Computed values

| formula | symmetry | method | result |
|---|---|---|---|
| Sr₃AgSi₂ | Pnma | r²SCAN | states at the Fermi level per eV per atom of its element (Sr 4d) 0.38; states at the Fermi level per eV per atom of its element (Ag 4d) 0.16; states at the Fermi level per eV per atom of its element (Si 3p) 1.29 |
| Sr₈Al | I4/mmm | r²SCAN | states at the Fermi level per eV per atom of its element (Sr 4d) 0.63; states at the Fermi level per eV per atom of its element (Al 3p) 0.90 |
| Ag₂MnGaS₄ | I-4 | r²SCAN | states at the Fermi level per eV per atom of its element (Ag 4d) 0.29; states at the Fermi level per eV per atom of its element (Mn 3d) 0.54; states at the Fermi level per eV per atom of its element (Ga 4s) 0.005; states at the Fermi level per eV per atom of its element (Ga 4p) 0.024; states at the Fermi level per eV per atom of its element (S 3p) 0.55 |
| CaBe2Ge2-type TbIr₂Si₂ | - | r²SCAN | states at the Fermi level per eV per atom of its element (Tb 5d) 0.63; states at the Fermi level per eV per atom of its element (Ir 5d) 0.35; states at the Fermi level per eV per atom of its element (Si 3p) 0.31 |
| Sc₂ZrNi₃Al₃ | Amm2 | r²SCAN | states at the Fermi level per eV per atom of its element (Sc 3d) 0.71; states at the Fermi level per eV per atom of its element (Zr 4d) 0.78; states at the Fermi level per eV per atom of its element (Ni 3d) 0.39; states at the Fermi level per eV per atom of its element (Al 3p) 0.51 |
| MoPd₃ | R-3m | r²SCAN | states at the Fermi level per eV per atom of its element (Mo 4d) 1.56; states at the Fermi level per eV per atom of its element (Pd 4d) 0.92 |
| CaScAl | P6₃/mmc | r²SCAN | states at the Fermi level per eV per atom of its element (Ca 3d) 0.18; states at the Fermi level per eV per atom of its element (Sc 3d) 0.26; states at the Fermi level per eV per atom of its element (Al 3p) 0.15 |
| CeVOSe₂ | C2/m | r²SCAN | states at the Fermi level per eV per atom of its element (Ce 5d) 0.063; states at the Fermi level per eV per atom of its element (Ce 4f) 2.36; states at the Fermi level per eV per atom of its element (V 3d) 1.01; states at the Fermi level per eV per atom of its element (O 2p) 0.054; states at the Fermi level per eV per atom of its element (Se 4p) 0.13 |
| AcFeCoB2 | I-4m2 | r²SCAN | states at the Fermi level per eV per atom of its element (Ac 6d) 0.38; states at the Fermi level per eV per atom of its element (Ac 5f) 0.053; states at the Fermi level per eV per atom of its element (Fe 3d) 0.75; states at the Fermi level per eV per atom of its element (Co 3d) 0.46; states at the Fermi level per eV per atom of its element (B 2p) 0.11 |
| MoFeNiRh | I-4m2 | r²SCAN | states at the Fermi level per eV per atom of its element (Mo 4d) 0.86; states at the Fermi level per eV per atom of its element (Fe 3d) 0.50; states at the Fermi level per eV per atom of its element (Ni 3d) 0.36; states at the Fermi level per eV per atom of its element (Rh 4d) 0.32 |
| Mn2FeRu | F-43m | r²SCAN | states at the Fermi level per eV per atom of its element (Mn 3d) 0.56; states at the Fermi level per eV per atom of its element (Fe 3d) 1.34; states at the Fermi level per eV per atom of its element (Ru 4d) 0.51 |
| IrZn6 | Cmmm | r²SCAN | states at the Fermi level per eV per atom of its element (Ir 5d) 0.49; states at the Fermi level per eV per atom of its element (Zn 3d) 0.008 |